First-principles data

1. Rh (Fm-3m), B trapped at a vacancy, B in 5-fold Rh coordination: PBEsol on rescaled r2SCAN geometries (remark: not checked against measurements) binding energy of interstitial B to the vacancy (positive if they attract, without zero-point energy) 0.78 eV, binding energy of interstitial B to the vacancy (positive if they attract, with zero-point energy from r2SCAN) 0.81 eV
2. wurtzite ZnO (P63mc), B on Zn's site, charge +1, no free-carrier scattering, 1e20 defects/cm³: HSE06 (partly with r2SCAN force constants) + T-matrix and Boltzmann transport (remark: the same calculation in r2SCAN missed its lab check on dopants that give free carriers; the defect's scattering is probably a little low) mean phonon-defect scattering rate from the force-constant change alone (1.5 THz) 1.5 ns⁻¹, mean phonon-defect scattering rate from the force-constant change alone (2 THz) 4.3 ns⁻¹, mean phonon-defect scattering rate from the force-constant change alone (3 THz) 41 ns⁻¹, mean phonon-defect scattering rate from the force-constant change alone (4 THz) 65 ns⁻¹
3. single hydrogen atom at an oxygen vacancy site in amorphous In-Ga-Zn oxide, cation ratio In:Ga:Zn = 2:3:1, E_F at the CBM, chemical potentials referenced to ½O2 and ½H2: DD-PBE0 (remark: a learned potential made the glass; not checked against measurements) standard deviation over sites of the formation energy (charge +1) 0.46 eV
4. monoclinic ZrO2 (P21/c), As on O's site, charge +2, spin 1/2, on the O site with 3 Zr at a mean 2.09 Å, about C1 symmetry, nucleus: As with 1 O at 1.90 Å and 3 Zr at 2.58 to 2.86 Å, part of the defect and with the most spin: DD-PBE0 on HSE06 geometries (remark: this charge is never the stable one) quadrupole coupling eQVzz/h of ⁷⁵As -359 MHz, net spin on the atom (in its Voronoi cell) 0.509 electrons
5. interstitial O atom in the vicinity of the a-HfO2/a-InGaZn4O7 interface, amorphous HfO2 layer, 1.2 Å away from interface 1, bonded to 2 oxygen when the charge is +2, and to 2 hafnium and 1 zinc when it is -2: HISS (remark: one site in one model; a metastable level in HSE06; includes a wider rearrangement of the stack; the defect moves or rebonds away from this site; the same calculation in HSE06 missed its lab check) transition level above valence band of amorphous InGaZn4O7 (-1/-2) 2.20 eV
6. gaseous MgH(vinyl), name: hydrido(vinyl)magnesium: ωB97M-V//ωB97X-D3(BJ) change in the cation's energy on relaxing from the neutral's geometry -0.65 eV
7. amorphous InGaZnO4 cooled from the melt at 270 K/ps, O atom (bonded to 1 In, 2 Ga and 1 Zn; 2.77 Å from the defect) at an O vacancy holding one H (charge -1; as H on metal; the missing O was bonded to 1 In, 1 Ga and 2 Zn; nearest metals Zn at 1.7 Å, Zn at 1.8 Å, Ga at 1.8 Å, In at 2.6 Å and Zn at 3.3 Å): LAK on r2SCAN geometries (remark: such values missed their lab check; a learned potential made the glass; it may ionize in a larger cell; metals trap two of the electrons, and in HSE06 such forms are almost never as stable as charge +1) quadrupole coupling C_Q of ¹⁷O -3.04 MHz
8. the gas-phase dissociative ionization e⁻ + GaCl → Ga⁺ + Cl + 2 e⁻: CCSD(T)//ωB97X-D3(BJ) (remark: not checked against measurements) thermochemical threshold energy at 0 K 10.69 eV